Computed values

BEEF-vdW run on Na4Zn2TiSnS2Se6 in Cm (remark: doubtful) finished: direction-averaged hole mass m_h (harmonic mean) = 1.085 m_0
TPSS run on ordered Ba0.5Sr0.25Ca0.25Te in P2/m, monoclinic finished: direction-averaged hole mass m_h (harmonic mean) = 0.386 m_0
hybrid DFT (HSE06) run on ordered Ga0.75Al0.25P0.5Sb0.25As0.25 in P1, triclinic finished: direction-averaged hole mass m_h (harmonic mean) = 0.215 m_0, alloy formation enthalpy from the Pm parent compounds Ga3AlP2Sb2 and Ga3AlP2As2 = 12.15 meV atom⁻¹
DFT (r2SCAN) run on B3 N6 Na1 Pb2 Sr2 in Fmmm, orthorhombic finished: direction-averaged hole mass m_h (harmonic mean) = 0.552 m_0, Hill-averaged shear modulus G_H = 41.65 GPa, Young's modulus (Voigt–Reuss–Hill average) = 106.6 GPa, polycrystalline Poisson's ratio ν (Hill average) = 0.280, polycrystalline longitudinal sound velocity = 4.923 km/s, aggregate shear-wave velocity V_S = 2.724 km/s
r2SCAN+D3(BJ) run on ordered W0.75Mo0.25S2 in Pm, monoclinic, two-dimensional (2D) nanosheet, 2-layer stack finished: direction-averaged hole mass m_h (harmonic mean) = 0.959 m_0
DFT (r2SCAN) run on Cd2 Mg3 S4 Se2 Zn1 in P1, triclinic finished: direction-averaged hole mass m_h (harmonic mean) = 0.589 m_0, median photon energy of the optical transitions = 6.657 eV, alloy formation enthalpy from the Cmc21 parent compounds Mg2CdS2Se and Zn2CdS2Se = 3.648 meV atom⁻¹
rVV10 run on SnTeS4 in C2/m, sheet, 5 layers (remark: doubtful) finished: direction-averaged hole mass m_h (harmonic mean) = 0.595 m_0
WC run on NaLiTeF6 in P312 finished: direction-averaged hole mass m_h (harmonic mean) = 1.998 m_0, ω_max(Γ) of the simulation cell = 483.7 cm⁻¹
r2SCAN+rVV10 run on O3 Sn1 Zr1 in R-3, rhombohedral, two-dimensional (2D) nanosheet, 1-layer finished: direction-averaged hole mass m_h (harmonic mean) = 1.621 m_0
DFT (r2SCAN) run on ordered Zn0.5Cd1.5TaN3 in C2/m, monoclinic finished: direction-averaged hole mass m_h (harmonic mean) = 0.566 m_0, ω_max(Γ) of the simulation cell = 689.7 cm⁻¹
r2SCAN+D3(BJ) run on ordered Hf0.75Ti0.25S2 in R-3m, rhombohedral finished: direction-averaged hole mass m_h (harmonic mean) = 0.727 m_0
DFT (r2SCAN) run on Cs2Ag2TiTe4 in P2 finished: direction-averaged hole mass m_h (harmonic mean) = 0.693 m_0
BEEF-vdW run on As2 O3 in C2, monoclinic, two-dimensional (2D) nanosheet, 4-layer stack finished: direction-averaged hole mass m_h (harmonic mean) = 1.111 m_0
DFT (r2SCAN) run on Lu3InO6 in R-3 (remark: doubtful) finished: direction-averaged hole mass m_h (harmonic mean) = 2.663 m_0
DFT (r2SCAN) run on Ag2 Cu1 Fr1 S2 in C2/m, monoclinic finished: direction-averaged hole mass m_h (harmonic mean) = 0.689 m_0
r2SCAN+D3(BJ) run on Bi1 Sb1 Se1 Te2 in Cm, monoclinic finished: direction-averaged hole mass m_h (harmonic mean) = 0.248 m_0
DFT (r2SCAN) run on C2 Si1 Ti1 in Pmc2_1, orthorhombic finished: direction-averaged hole mass m_h (harmonic mean) = 0.535 m_0
DFT (PBEsol) run on Cd3MgS3Se in Pmm2 finished: direction-averaged hole mass m_h (harmonic mean) = 0.364 m_0
DFT (r2SCAN) run on As2 Bi2 O4 Se3 in Amm2, orthorhombic (remark: doubtful: the gap is so narrow that the bands may be inverted) finished: direction-averaged hole mass m_h (harmonic mean) = 0.361 m_0
DFT (PBEsol) run on ordered Ag2GeS2Te0.5Se0.5 in Cm, monoclinic (remark: doubtful) finished: direction-averaged hole mass m_h (harmonic mean) = 0.159 m_0
DFT (r2SCAN) run on ordered RbLiZnTe1.5S0.5 in C2, monoclinic (remark: doubtful) finished: direction-averaged hole mass m_h (harmonic mean) = 0.782 m_0
DFT (PBEsol) run on Cu1 Ga2 I1 S3 in P1, triclinic (remark: doubtful: it relaxed to a cell whose proportions differ from the given one's by over 8%) finished: direction-averaged hole mass m_h (harmonic mean) = 0.897 m_0
DFT (PBEsol) run on Zn7S3Se4 in Imm2 finished: direction-averaged hole mass m_h (harmonic mean) = 0.302 m_0
hybrid DFT (HSE06) run on Bi1 Ga2 O6 Sb1 in Cm, monoclinic finished: direction-averaged hole mass m_h (harmonic mean) = 1.226 m_0
DFT-LDA run on Cd1 K2 Si1 Te4 in I-42m, tetragonal finished: direction-averaged hole mass m_h (harmonic mean) = 0.966 m_0
revTPSS run on Cs2 Se4 Sn2 Sr1 in C2/m, monoclinic (remark: doubtful) finished: direction-averaged hole mass m_h (harmonic mean) = 0.590 m_0
DFT (r2SCAN) run on ordered Ba2Si0.5Ge0.5O4 in Pm, monoclinic (remark: doubtful) finished: direction-averaged hole mass m_h (harmonic mean) = 7.108 m_0
DFT (r2SCAN) run on As2 Cs2 Ga2 O1 in C2/m, monoclinic (remark: doubtful) finished: direction-averaged hole mass m_h (harmonic mean) = 1.605 m_0
DFT (PBEsol) run on CdZn4S2Se3 in Imm2 finished: direction-averaged hole mass m_h (harmonic mean) = 0.274 m_0, Hill-averaged shear modulus G_H = 26.83 GPa, Young's modulus (Voigt–Reuss–Hill average) = 71.00 GPa, polycrystalline Poisson's ratio ν (Hill average) = 0.323, polycrystalline longitudinal sound velocity = 4.498 km/s
DFT (r2SCAN) run on Ba2SrCaS4 in Cmmm (remark: doubtful) finished: direction-averaged hole mass m_h (harmonic mean) = 0.580 m_0
WC run on Cu1 In1 S1 Te1 in Cc, monoclinic (remark: doubtful: the gap is so narrow that the bands may be inverted) finished: direction-averaged hole mass m_h (harmonic mean) = 0.212 m_0
DFT (PBEsol) run on RaSb2O6 in C2/m (remark: doubtful: the cell isn't fully relaxed) finished: direction-averaged hole mass m_h (harmonic mean) = 1.992 m_0